DFT results

amorphous InGaZnO4, Zn atom (with a share of the trapped electrons; neighbours O at 1.95, 2.00 and 2.14 Å; nearest metal Zn at 2.48 Å; 3.54 Å from the defect) at interstitial H (charge -1; as a hydroxyl; nearest metals Zn at 2.3 Å, In at 2.4 Å, Zn at 2.4 Å, Zn at 2.5 Å and Zn at 2.8 Å); LAK on r2SCAN geometries (remark: such values missed their lab check; a learned potential made the glass; it may ionize in a larger cell; metals trap two of the electrons, and in HSE06 such forms are almost never as stable as charge +1; includes a lasting rearrangement of the glass); C_Q (e²qQ/h) of ⁶⁷Zn: 20.1 MHz; η (EFG): 0.68